{"compound": "SnMo2S4Te2", "space_group": "Cm", "method": "rVV10", "calculated band gap [eV]": 0.00}
{"compound": "Ge₄PoSTe₂", "space_group": "Fmm2", "system": "+0.8% equibiaxial strain in (001)", "method": "PBEsol", "energy relative to the unstrained cell [meV/atom]": 1.018, "mean in-plane stress, positive in tension [GPa]": 0.853}
{"compound": "BrI₂Pt", "space_group": "C2/c", "method": "r²SCAN0", "calculated band gap [eV]": 1.83}
{"compound": "GaLaPtSi", "space_group": "Cmcm", "method": "PBEsol", "calculated band gap [eV]": 0.00}
{"compound": "F₃O₃Rb₃Te", "space_group": "R3", "method": "r2SCAN", "elastic constant C33 [GPa]": 42.15, "elastic constant C44 [GPa]": 18.67, "Poisson's ratio (Hill average)": 0.323, "longitudinal speed of sound in a polycrystal [km/s]": 3.578, "transverse speed of sound in a polycrystal [km/s]": 1.829, "elastic Debye temperature [K]": 228.5}
{"compound": "HSY", "space_group": "P6̄m2", "method": "PBEsol", "density [g/cm³]": 4.636, "mean distance to the nearest neighbour [Å]": 2.365, "lattice constant a [Å]": 3.702, "lattice constant c [Å]": 3.680, "mean distance from the Y site to its 3 nearest neighbours [Å]": 2.138}
{"compound": "Ca2ZnNSb", "space_group": "P21/m", "system": "+0.5% biaxial strain in the (100) plane", "method": "r2SCAN", "energy relative to the unstrained cell [meV/atom]": 0.337, "mean in-plane stress, positive in tension [GPa]": 0.562}
{"compound": "InGa3PSb3", "space_group": "Amm2", "method": "PBE0", "onset of strong absorption (10 per μm) [eV]": 2.433, "reflectance at 589 nm [%]": 33.89, "refractive index at 589 nm": 3.768, "refractive index at 193 nm": 1.580, "extinction coefficient at 193 nm": 2.891}
{"compound": "Hg2Mg3Se3Te2", "space_group": "Cm", "method": "PBEsol", "remark": "doubtful", "hole mass (harmonic mean over directions) [m_e]": 0.224}
{"compound": "InAl5N6", "space_group": "P3m1", "method": "r2SCAN", "volume [Å³ per atom]": 11.2}
{"compound": "Ni₆ScZn", "space_group": "P6̄m2", "method": "SevenNet-l3i5 (machine-learned potential)", "formation energy [eV per atom]": -0.26}
{"compound": "brookite TiO2", "space_group": "Pbca", "system": "-1.5% biaxial strain in the (001) plane", "method": "PBEsol", "hole mass (harmonic mean over directions) [m_e]": 1.420, "energy relative to the unstrained cell [meV/atom]": 5.079, "mean in-plane stress, positive in tension [GPa]": -4.713, "experiment": "unstrained TiO2 (anatase, I41/amd): hole mass = 0.8 m_e (298 K)"}